According to r2SCAN+rVV10, the reaction O-H* + SiH3Me → O-SiH2Me* + H2 (first ligand exchange) on hydroxylated monoclinic HfO2(-111), with 2.3 terminal OH and 2.3 bridging OH per nm² (1.31 nm² surface cell) has a ZPE contribution to E_a (from the adsorbed state) of 0.00 eV, a vibrational zero-point contribution to the saddle-point energy relative to the reactants at infinite separation of 0.05 eV, a zero-point energy correction to the adsorption energy before reaction of 0.06 eV and a change in zero-point energy from isolated reactants to isolated products of -0.17 eV.

At the LAK on r2SCAN geometries level, an O atom (bonded to 1 In, 1 Ga and 2 Zn; 2.73 Å from the defect) at an O vacancy (charge +2; the missing O was bonded to 1 In, 1 Ga and 2 Zn; nearest metals Zn at 2.1 Å, Zn at 2.3 Å, Ga at 2.3 Å, In at 2.6 Å and Ga at 2.9 Å) in amorphous In-Ga-Zn oxide (In:Ga:Zn = 1:1:4) (remark: such values missed their lab check; a learned potential made the glass) shows a C_Q (e²qQ/h) of ¹⁷O of -2.83 MHz.

According to harmonic transition-state theory on RPBE//rev-vdW-DF2, the formation of Al(CH3CH(CH2)CH3)3* and Cl* from Al(CH3CH(CH2)CH3)3Cl* on the NiAl(100) slab terminated by Al atoms (remark: no saddle was found on the path) has a log₁₀ of the forward rate constant k_f (s⁻¹) at 200 °C of 11.9, a log₁₀ of the forward rate constant k_f (s⁻¹) at 300 °C of 12.4, a log₁₀ of the forward rate constant k_f (s⁻¹) at 400 °C of 12.7 and a log10 of the reverse rate constant in s⁻¹ at 300 °C, per site at unit coverages of 11.5.

According to RPBE//r2SCAN+rVV10, HfN (100) surface, bare before adsorption, with 1.2 × 10¹⁴ F atoms/cm² adsorbed (surface unit cell of 0.81 nm²) has a work function of 2.82 eV and a work function change relative to the unmodified surface of 0.60 eV.